DFT results

Calculations on Zr6Ga2Al (space group P-62m) with r2SCAN yield a magnetic moment per atom of 0.00 Bohr magnetons per atom.

Calculations on Ni2 Pd1 Sc4 (space group R-3m, no. 166) with r2SCAN yield a magnetic moment per atom of 0.03 Bohr magnetons per atom.

Calculations on KGdZnTe3 (space group Cmcm) with r²SCAN+rVV10 yield a magnetic moment per atom of 0.00 Bohr magnetons per atom.

With r2SCAN, we obtain for Mn3 W1 Zr2 (space group R-3m, no. 166) a magnetic moment per atom of 0.67 Bohr magnetons per atom.

Calculations on Co2 Mn1 Mo1 (space group P4/mmm, no. 123) with r2SCAN yield a magnetic moment per atom of 1.71 Bohr magnetons per atom.

With r²SCAN+U+rVV10, we obtain for TlMnH2Cl8 (space group C2/m) a magnetic moment per atom of 0.00 Bohr magnetons per atom.

With r2SCAN, we obtain for S8 V4 Zr1 (space group P6_3/mmc, no. 194) a magnetic moment per atom of 0.00 Bohr magnetons per atom.

Calculations on K3 Mo2 Np1 O10 (space group P-1, no. 2) with r²SCAN+U yield a magnetic moment per atom of 0.00 Bohr magnetons per atom.

Calculations on Cs3TlMn2Br8 (space group P-3m1) with r²SCAN+U+rVV10 yield a magnetic moment per atom of 0.00 Bohr magnetons per atom.

With r2SCAN, we obtain for Al1 Cr2 Mn1 (space group Immm, no. 71) a magnetic moment per atom of 0.00 Bohr magnetons per atom.

With r2SCAN, we obtain for B1 Cu1 Gd1 O5 Ra1 (space group P4bm, no. 100) a magnetic moment per atom of 0.00 Bohr magnetons per atom.

Calculations on F6 Mn3 O2 (space group P-1, no. 2) with r²SCAN+U yield a magnetic moment per atom of 1.00 Bohr magnetons per atom.

With r2SCAN, we obtain for Ag1 Sr4 (space group Pm-3m, no. 221) a magnetic moment per atom of 0.03 Bohr magnetons per atom.

With r²SCAN+U, we obtain for Li4V2(HPO4)3(PO4) (space group P1) a magnetic moment per atom of 0.17 Bohr magnetons per atom.

Calculations on Ba4 O12 Pu3 U1 (space group P-1, no. 2) with r²SCAN+U yield a magnetic moment per atom of 0.70 Bohr magnetons per atom.

Calculations on Pu1 Rb3 Te6 Y2 (space group C2/m, no. 12) with r²SCAN+rVV10 yield a magnetic moment per atom of 0.00 Bohr magnetons per atom.

With r2SCAN, we obtain for Hf2Fe2Ge2C (space group C2/m) a magnetic moment per atom of 0.00 Bohr magnetons per atom.

With r²SCAN+U, we obtain for Cr1 H2 Mg1 O10 P2 V1 (space group P-1, no. 2) a magnetic moment per atom of 0.00 Bohr magnetons per atom.

With r²SCAN+rVV10, we obtain for Pu1 Se4 Th1 Tl2 (space group P2/m, no. 10) a magnetic moment per atom of 0.00 Bohr magnetons per atom.

With r²SCAN+U, we obtain for H2 In1 O6 Pu1 (space group P-1, no. 2) a magnetic moment per atom of 0.00 Bohr magnetons per atom.

With r2SCAN, we obtain for B6 Fe21 V2 (space group Fm-3m, no. 225) a magnetic moment per atom of 1.58 Bohr magnetons per atom.

Calculations on TlFeVS3 (space group P21/m) with r2SCAN yield a magnetic moment per atom of 0.00 Bohr magnetons per atom.

Calculations on TlPb2NpBr8 (space group P2/m) with r²SCAN+U yield a magnetic moment per atom of 0.33 Bohr magnetons per atom.

With r²SCAN+U, we obtain for La1 Np4 O12 (space group P-1, no. 2) a magnetic moment per atom of 0.00 Bohr magnetons per atom.